First-principles data

scalar-relativistic LDA run on isolated neutral He–As diatomic system, lowest electronic state found, head-on collision, by centre-of-mass energy (remark: not checked against measurements) finished: r_min at 1 eV = 1.918 Å, r_min at 3 eV = 1.357 Å, r_min at 10 eV = 1.048 Å, r_min at 30 eV = 0.820 Å, r_min at 100 eV = 0.586 Å, r_min at 300 eV = 0.3875 Å
scalar-relativistic PBE0 run on isolated neutral Sc–Ir diatomic system, lowest electronic state found, head-on collision, by centre-of-mass energy (remark: not checked against measurements; lacks spin-orbit coupling, which matters here) finished: r_min at 1 eV = 1.571 Å, r_min at 3 eV = 1.528 Å, r_min at 10 eV = 1.425 Å, r_min at 30 eV = 1.272 Å, r_min at 100 eV = 1.056 Å
scalar-relativistic PBE0 run on isolated neutral Mo–Ir diatomic system, lowest electronic state found, head-on collision, by centre-of-mass energy (remark: not checked against measurements) finished: r_min at 300 eV = 0.951 Å, r_min at 1000 eV = 0.723 Å, r_min at 3000 eV = 0.530 Å
scalar-relativistic LDA run on an isolated pair of neutral Ge and Sb atoms, lowest electronic state found, head-on collision, by centre-of-mass energy (remark: not checked against measurements) finished: r_min at 1000 eV = 0.651 Å, r_min at 3000 eV = 0.4638 Å
scalar-relativistic CCSD(T) run on neutral Be atom interacting with a second neutral Be atom in vacuum, lowest electronic state found, head-on collision, by centre-of-mass energy (remark: not checked against measurements) finished: r_min at 1 eV = 1.785 Å, r_min at 3 eV = 1.489 Å, r_min at 10 eV = 1.077 Å, r_min at 30 eV = 0.697 Å, r_min at 100 eV = 0.4307 Å, r_min at 300 eV = 0.2632 Å
scalar-relativistic Hartree-Fock run on isolated neutral F–Hf diatomic system, lowest electronic state found, head-on collision, by centre-of-mass energy (remark: not checked against measurements) finished: r_min at 300 eV = 0.691 Å, r_min at 1000 eV = 0.4905 Å, r_min at 3000 eV = 0.3353 Å
scalar-relativistic MP2 run on isolated neutral F–Al diatomic system, lowest electronic state found, head-on collision, by centre-of-mass energy (remark: not checked against measurements) finished: r_min at 1000 eV = 0.3227 Å, r_min at 3000 eV = 0.1918 Å
scalar-relativistic Hartree-Fock run on an isolated pair of neutral Ti and Br atoms, lowest electronic state found, head-on collision, by centre-of-mass energy (remark: not checked against measurements) finished: r_min at 1000 eV = 0.547 Å, r_min at 3000 eV = 0.3811 Å
scalar-relativistic CCSD(T) run on isolated neutral C–W diatomic system, lowest electronic state found, head-on collision, by centre-of-mass energy (remark: not checked against measurements) finished: r_min at 300 eV = 0.639 Å, r_min at 1000 eV = 0.4386 Å, r_min at 3000 eV = 0.2916 Å
scalar-relativistic r²SCAN run on isolated neutral Pd–Au diatomic system, lowest electronic state found, head-on collision, by centre-of-mass energy (remark: not checked against measurements) finished: r_min at 1 eV = 1.961 Å, r_min at 3 eV = 1.876 Å, r_min at 10 eV = 1.708 Å, r_min at 30 eV = 1.497 Å, r_min at 100 eV = 1.231 Å, r_min at 300 eV = 0.985 Å
scalar-relativistic PBE0 run on isolated neutral Ar–Mo diatomic system, lowest electronic state found, head-on collision, by centre-of-mass energy (remark: not checked against measurements) finished: r_min at 1000 eV = 0.557 Å, r_min at 3000 eV = 0.3808 Å
scalar-relativistic CCSD(T) run on isolated neutral Mn–Ta diatomic system, lowest electronic state found, head-on collision, by centre-of-mass energy (remark: not checked against measurements; lacks spin-orbit coupling, which matters here; less sure, as one determinant describes the pair poorly) finished: r_min at 1 eV = 1.620 Å, r_min at 10 eV = 1.401 Å, r_min at 30 eV = 1.240 Å, r_min at 100 eV = 1.031 Å
scalar-relativistic ωB97M-V run on isolated neutral Ge–Br diatomic system, lowest electronic state found, head-on collision, by centre-of-mass energy (remark: not checked against measurements) finished: r_min at 1000 eV = 0.603 Å, r_min at 3000 eV = 0.4189 Å
scalar-relativistic r²SCAN run on isolated neutral N–Ar diatomic system, lowest electronic state found, head-on collision, by centre-of-mass energy (remark: not checked against measurements) finished: r_min at 1000 eV = 0.3289 Å, r_min at 3000 eV = 0.1978 Å
scalar-relativistic Hartree-Fock run on isolated neutral C–Zn diatomic system, lowest electronic state found, head-on collision, by centre-of-mass energy (remark: not checked against measurements) finished: r_min at 1 eV = 1.588 Å, r_min at 3 eV = 1.461 Å, r_min at 10 eV = 1.249 Å, r_min at 30 eV = 0.996 Å, r_min at 100 eV = 0.728 Å, r_min at 300 eV = 0.535 Å
scalar-relativistic ωB97M-V run on isolated neutral Rb–Au diatomic system, lowest electronic state found, head-on collision, by centre-of-mass energy (remark: not checked against measurements) finished: r_min at 1000 eV = 0.713 Å, r_min at 3000 eV = 0.520 Å
scalar-relativistic Hartree-Fock run on isolated neutral Xe–Bi diatomic system, lowest electronic state found, head-on collision, by centre-of-mass energy (remark: not checked against measurements) finished: r_min at 300 eV = 1.076 Å, r_min at 1000 eV = 0.801 Å, r_min at 3000 eV = 0.584 Å
scalar-relativistic CCSD(T) run on isolated neutral K–Mo diatomic system, lowest electronic state found, head-on collision, by centre-of-mass energy (remark: not checked against measurements; less sure, as one determinant describes the pair poorly) finished: r_min at 1 eV = 2.283 Å, r_min at 3 eV = 2.008 Å
scalar-relativistic PBE0 run on isolated neutral P–Hg diatomic system, lowest electronic state found, head-on collision, by centre-of-mass energy (remark: not checked against measurements) finished: r_min at 1 eV = 2.076 Å, r_min at 3 eV = 1.854 Å, r_min at 10 eV = 1.600 Å, r_min at 30 eV = 1.348 Å, r_min at 100 eV = 1.070 Å, r_min at 300 eV = 0.836 Å
scalar-relativistic ωB97M-V run on isolated neutral Mo–Pd diatomic system, lowest electronic state found, head-on collision, by centre-of-mass energy (remark: not checked against measurements) finished: r_min at 1 eV = 1.950 Å, r_min at 3 eV = 1.825 Å, r_min at 10 eV = 1.614 Å, r_min at 30 eV = 1.387 Å, r_min at 100 eV = 1.137 Å, r_min at 300 eV = 0.914 Å
scalar-relativistic PBE0 run on isolated neutral Cu–Br diatomic system, lowest electronic state found, head-on collision, by centre-of-mass energy (remark: not checked against measurements) finished: r_min at 1 eV = 1.649 Å, r_min at 3 eV = 1.581 Å, r_min at 10 eV = 1.436 Å, r_min at 30 eV = 1.242 Å, r_min at 100 eV = 1.001 Å, r_min at 300 eV = 0.797 Å
scalar-relativistic PBE0 run on an isolated pair of neutral Na and Co atoms, lowest electronic state found, head-on collision, by centre-of-mass energy (remark: not checked against measurements) finished: r_min at 1 eV = 1.813 Å, r_min at 3 eV = 1.616 Å, r_min at 10 eV = 1.347 Å, r_min at 30 eV = 1.101 Å, r_min at 100 eV = 0.849 Å, r_min at 300 eV = 0.617 Å
scalar-relativistic LDA run on isolated neutral Zn–Pb diatomic system, lowest electronic state found, head-on collision, by centre-of-mass energy (remark: not checked against measurements; lacks spin-orbit coupling, which matters here) finished: r_min at 1 eV = 2.002 Å, r_min at 3 eV = 1.869 Å, r_min at 10 eV = 1.653 Å, r_min at 30 eV = 1.419 Å, r_min at 100 eV = 1.155 Å
scalar-relativistic PBE0 run on isolated neutral Al–Rh diatomic system, lowest electronic state found, head-on collision, by centre-of-mass energy (remark: not checked against measurements) finished: r_min at 1 eV = 1.649 Å, r_min at 3 eV = 1.575 Å, r_min at 10 eV = 1.423 Å, r_min at 30 eV = 1.229 Å, r_min at 100 eV = 0.988 Å, r_min at 300 eV = 0.750 Å